Computed values

compound & symmetry & functional & result \\
\hline
vanadium oxydifluoride & P1 & r2SCAN+U & nearest-neighbour V–O distance 1.63 angstrom; nearest-neighbour V–F distance 1.85 angstrom \\
F$_2$Ga$_2$GeO$_4$ & Pnma & r2SCAN & nearest-neighbour Ge–O distance 1.76 angstrom; nearest-neighbour Ga–F distance 1.91 angstrom \\
RaMn(PO4)F2 & P21/c & r2SCAN+U & nearest-neighbour P–O distance 1.52 angstrom; nearest-neighbour Mn–F distance 1.86 angstrom; nearest-neighbour Mn–O distance 1.90 angstrom; nearest-neighbour Ra–F distance 2.63 angstrom \\
V2Rh5Ge & Pbam & r2SCAN & nearest-neighbour Rh–Ge distance 2.48 angstrom; nearest-neighbour V–Rh distance 2.60 angstrom \\
strontium calcium selenide (SrCa$_5$Se$_6$) & C2/m & r2SCAN+rVV10 & nearest-neighbour Ca–Se distance 2.92 angstrom; nearest-neighbour Sr–Se distance 3.05 angstrom \\
lanthanum gold germanide (LaAu$_2$Ge$_3$) & I4/mmm & r2SCAN & Ge–Ge nearest-neighbor distance 2.47 angstrom; nearest-neighbour Au–Ge distance 2.51 angstrom; nearest-neighbour La–Ge distance 3.34 angstrom \\
OPRhU & P4/nmm & r2SCAN & nearest-neighbour U–O distance 2.33 angstrom; nearest-neighbour Rh–P distance 2.36 angstrom \\
Ti4IrBi2 & I4/mcm & r2SCAN & Ir–Ir nearest-neighbor distance 2.56 angstrom; nearest-neighbour Ti–Ir distance 2.64 angstrom; nearest-neighbour Ti–Bi distance 2.91 angstrom \\
intermetallic V$_3$FeRu$_2$ & P4/mmm & r2SCAN & nearest-neighbour V–Fe distance 2.52 angstrom; nearest-neighbour V–Ru distance 2.57 angstrom \\
CaLaInGa & F-43m & r2SCAN & nearest-neighbour Ca–Ga distance 3.31 angstrom; nearest-neighbour La–In distance 3.31 angstrom \\
C$_{11}$H$_7$ClFN$_3$O & Cc & r2SCAN+rVV10 & nearest-neighbour C–Cl distance 1.73 angstrom \\
intermetallic Y$_4$MgAl$_3$ & P4/mmm & r2SCAN & nearest-neighbour Y–Al distance 3.13 angstrom; nearest-neighbour Y–Mg distance 3.17 angstrom \\
RbNaCa2Cl6 & R3 & r2SCAN+rVV10 & nearest-neighbour Ca–Cl distance 2.69 angstrom; nearest-neighbour Na–Cl distance 2.87 angstrom; nearest-neighbour Rb–Cl distance 3.15 angstrom \\
lithium calcium bismuth chloride (LiCaBiCl$_6$) & P$\bar{3}$1c & r2SCAN+rVV10 & nearest-neighbour Li–Cl distance 2.65 angstrom; nearest-neighbour Bi–Cl distance 2.72 angstrom; nearest-neighbour Ca–Cl distance 2.72 angstrom \\
Zr5ZnAl3 & P63/mcm & r2SCAN & nearest-neighbour Zr–Al distance 2.83 angstrom; nearest-neighbour Zr–Zn distance 2.83 angstrom; Zr–Zr nearest-neighbor distance 2.89 angstrom \\
intermetallic Ti$_2$TaIr$_3$ & Pmma & r2SCAN & nearest-neighbour Ti–Ir distance 2.64 angstrom; nearest-neighbour Ta–Ir distance 2.71 angstrom \\
lanthanum chromium tin carbide (La$_{21}$Cr$_8$Sn$_7$C$_{12}$) & R3m & r2SCAN & nearest-neighbour Cr–C distance 1.92 angstrom; nearest-neighbour La–C distance 2.56 angstrom; nearest-neighbour La–Sn distance 3.39 angstrom \\
CsPRaSe$_4$ & P2$_1$/m & r2SCAN+rVV10 & nearest-neighbour P–Se distance 2.19 angstrom; nearest-neighbour Ra–Se distance 3.33 angstrom; nearest-neighbour Cs–Se distance 3.68 angstrom \\
intermetallic V$_3$Cr$_2$Ni & P4/mmm & r2SCAN & nearest-neighbour V–Cr distance 2.52 angstrom; nearest-neighbour V–Ni distance 2.53 angstrom \\
intermetallic Ti$_3$VIn$_2$ & Cmmm & r2SCAN & nearest-neighbour Ti–V distance 2.80 angstrom; nearest-neighbour Ti–In distance 2.87 angstrom; In–In nearest-neighbor distance 2.92 angstrom \\
YVFe4 & F-43m & r2SCAN & Fe–Fe nearest-neighbor distance 2.49 angstrom; nearest-neighbour V–Fe distance 2.94 angstrom; nearest-neighbour Y–Fe distance 2.94 angstrom \\
GaPSe4 & P222 & r2SCAN+rVV10 & nearest-neighbour P–Se distance 2.23 angstrom; nearest-neighbour Ga–Se distance 2.40 angstrom \\
Na3PaGe2Se6 & C2/m & r2SCAN+rVV10 & nearest-neighbour Pa–Se distance 2.78 angstrom; nearest-neighbour Ge–Se distance 2.82 angstrom; nearest-neighbour Na–Se distance 2.98 angstrom \\
europium gadolinium beryllium oxide (EuGd$_2$BeO$_5$) & P2$_1$/c & r2SCAN & nearest-neighbour Be–O distance 1.60 angstrom; nearest-neighbour Gd–O distance 2.30 angstrom; nearest-neighbour Eu–O distance 2.55 angstrom \\